ordered In1.5Ga0.5Bi (space group Pmc21) / r2SCAN+rVV10 / Bi 6s electron count per atom (filled states): 1.8 / bismuth 6s band centre (filled states only, Fermi level at zero): -10.63 eV / Bi 6p electron count per atom (filled states): 3.1 / bismuth 6p band centre (filled states only, Fermi level at zero): -2.85 eV
ZrCuInGa (space group Pmmm) / r²SCAN / Zr 4d electron count per atom (filled states): 3.3 / zirconium 4d band centre (filled states only, Fermi level at zero): -2.05 eV / Cu 3d electron count per atom (filled states): 9.7 / copper 3d band centre (filled states only, Fermi level at zero): -2.91 eV / In 5s electron count per atom (filled states): 1.1 / indium 5s band centre (filled states only, Fermi level at zero): -6.09 eV